[HSE06] AlSbTeZn (space group R3m, #160), temperature: 300: component of the lattice thermal conductivity tensor along c at 300 K (DFT-HSE06, BTE) = 14.34 W m⁻¹ K⁻¹, κ_L enhancement of the isotopically pure crystal over natural abundance at 300 K in HSE06 = 3.9 %
[HSE06] Si2ON2 (space group Aea2), temperature: 300: component of the lattice thermal conductivity tensor along c at 300 K (DFT-HSE06, BTE) = 81.95 W m⁻¹ K⁻¹
[HSE06] ZrTiRu4Ge2 (space group P4/mmm), temperature: 300: component of the lattice thermal conductivity tensor along c at 300 K (DFT-HSE06, BTE) = 21.55 W m⁻¹ K⁻¹
[HSE06] kyanite (Al₂O₅Si) (space group P1̄, #2), temperature: 300: component of the lattice thermal conductivity tensor along c at 300 K (DFT-HSE06, BTE) = 23.03 W m⁻¹ K⁻¹ [experimental value: thermal conductivity 14.16 W/(m K) (kyanite, 293 K)]